DFT results

Compound	Case	Functional	Remark	Reaction energy of the ligand uptake step [eV]
clean amorphous Al2O3 surface	reaction AlCl3* + TMEDA(g) → AlCl3(TMEDA)* (TMEDA = tetramethylethylenediamine) at a top Al atom (originally bonded to 3 O), surface unit cell of 1.11 nm²	HSE06-D3(BJ)//r2SCAN+rVV10	not checked against measurements; a state may be metastable; one patch of a glass that a learned potential made	-1.06
amorphous HfO2 with 6.7 F/nm²	reaction Hf(acac)3* + F* + Hacac(g) → Hf(acac)4* + HF(g) at a top Hf atom (originally bonded to 5 F and 1 O), surface unit cell of 1.19 nm²	ωB97M-V//r2SCAN+rVV10	not checked against measurements; a state may be metastable; crowded by its periodic images; one patch of a glass that a learned potential made; the surface is metastable, as it has a lower form	0.05
AlF3/α-AlF3(01-12) with one AlF3 unit added	reaction Al* + F* + Ga(NMe2)3(g) → Al(NMe2)* + GaF(NMe2)2(g) at the added Al atom (originally bonded to 5 F), surface unit cell of 1.92 nm²	ωB97M-V//r2SCAN+rVV10	not checked against measurements	-0.42
pristine β-Ga2O3(010)	reaction Ga(acnac)* + Hacnac(g) → Ga(acnac)2* + H* (on O) (acnac = 4-iminopent-2-en-2-olate) at a top Ga atom (originally bonded to 3 O), surface unit cell of 1.37 nm²	ωB97M-V//r2SCAN+rVV10	not checked against measurements; the surface is metastable, as it has a lower form	-2.72